First-principles data

α-AlF3(11-20), reaction Al* + 3 F* + 3 Ga(NMe2)3(g) → Al vacancy + Al(NMe2)3(g) + 3 GaF(NMe2)2(g) at a top Al atom (originally bonded to 5 F), 1.39 nm² cell; ωB97M-V//r2SCAN+rVV10 (remark: r2SCAN+rVV10 missed its lab check on which materials etch); overall reaction energy, normalized per atom removed: 5.04 eV
β-Ga2O3 (010), clean surface, reaction Ga* + 3 HCl(g) + 2 CH3CN(g) → Ga vacancy holding 3 H + GaCl3(CH3CN)2(g) at a top Ga atom (originally bonded to 3 O), lateral cell area of 1.37 nm²; ωB97M-V//r2SCAN+rVV10 (remark: not checked against measurements; the surface is metastable, as it has a lower form); overall reaction energy, normalized per atom removed: -5.03 eV
MgF2(110), reaction Mg* + 2 F* + 2 N2H4(g) → Mg vacancy + MgF2(N2H4)2(g) at a top Mg atom (originally bonded to 5 F), 1.58 nm² cell; HSE06-D3(BJ)//r2SCAN+rVV10 (remark: not checked against measurements); overall reaction energy, normalized per atom removed: 3.38 eV
NiCl2 (10-14) surface, reaction Ni* + 2 Cl* + 2 NH3(g) → Ni vacancy + Ni(NH2)2(g) + 2 HCl(g) at a top Ni atom (originally bonded to 5 Cl), lateral cell area of 1.44 nm²; rev-vdW-DF2//r2SCAN+rVV10 (remark: r2SCAN+rVV10 missed its lab check on which materials etch; another spin state is close in energy; its electronic state is in doubt); overall reaction energy, normalized per atom removed: 4.46 eV